Simulation summary

HSE predicts that tetragonal NbRh₂Co (P4/mmm) has an elastic stiffness coefficient c13 of 198.1 GPa, an elastic stiffness coefficient c33 of 455.0 GPa, an elastic stiffness coefficient c44 of 187.2 GPa, a Voigt-Reuss-Hill Poisson ratio ν_VRH of 0.256, a longitudinal acoustic velocity (polycrystalline average) of 6.661 km s⁻¹ and a polycrystalline transverse sound velocity of 3.814 km s⁻¹.
r²SCAN gives trigonal RuAgCo (P3m1) (remark: doubtful: it includes the strain energy of another functional's geometry) an E_f of 0.33 eV atom⁻¹.
rev-vdW-DF2 predicts that monoclinic HfSeTe (P2₁/m) has a volume per atom of 27.9 A^3/atom.
HSE06+D3(BJ) gives monoclinic NbVS₄ (C2/m) a volume per atom of 17.3 A^3/atom.
GGA-PBEsol predicts that rhombohedral RhNi₃Ag₄ (R3m) has a net magnetic moment μ of 0.20 μB per atom.
r²SCAN predicts that MoFe2Pt3 (P4/mmm) has a calculated band gap of 0.00 eV.
SevenNet-0 (machine-learned potential) gives orthorhombic CuAlGaTe₄ (P222) a volume per atom of 30.4 A^3/atom.
OFR2 predicts that trigonal Cr₄ZrSe₈ (P3̄m1) (ε_biax = +0.75% in the (0001) plane) has a net magnetic moment μ of 0.87 μB per atom.